alpha-quartz silica (P3_221), tellurium atom occupying an oxygen lattice site (Te_O), charge state 0 / r²SCAN (remark: such values missed their lab check) / initial-state ΔBE(O 1s) vs. defect-free crystal (single atom at r = 3.4 Å from defect center): 0.00 eV / initial-state ΔBE(O 1s) vs. defect-free crystal (single atom at r = 3.5 Å from defect center): 0.19 eV / initial-state ΔBE(O 1s) vs. defect-free crystal (single atom at r = 3.8 Å from defect center): 0.19 eV / initial-state ΔBE(O 1s) vs. defect-free crystal (single atom at r = 4.9 Å from defect center): -0.16 eV / initial-state ΔBE(O 1s) vs. defect-free crystal (single atom at r = 5.4 Å from defect center): -0.13 eV
monoclinic hafnium oxide, carbon atom occupying an oxygen lattice site (C_O), net charge +4, at the O lattice position having 3 Hf atoms 2.04 to 2.14 Å away / r²SCAN (remark: such values missed their lab check) / initial-state ΔBE(O 1s) vs. defect-free crystal (single atom at r = 4.5 Å from defect center): 1.05 eV
ordered Hf0.5Zr0.5O2 (Pc), carbon atom occupying an oxygen lattice site paired with a magnesium atom occupying a hafnium lattice site (C_O–Mg_Hf), polar orthorhombic polymorph, (001) planes occupied alternately by hafnium and zirconium, defect of net charge +2 at the oxygen position 2.04 to 2.13 Å from 2 Hf and 2.17 Å from 1 Zr / r²SCAN (remark: such values missed their lab check) / initial-state ΔBE(O 1s) vs. defect-free crystal (single atom at r = 4.1 Å from defect center): 0.50 eV / initial-state ΔBE(O 1s) vs. defect-free crystal (single atom at r = 4.9 Å from defect center): 0.50 eV / initial-state ΔBE(O 1s) vs. defect-free crystal (single atom at r = 5.1 Å from defect center): 0.47 eV / initial-state ΔBE(O 1s) vs. defect-free crystal (single atom at r = 5.7 Å from defect center): 0.44 eV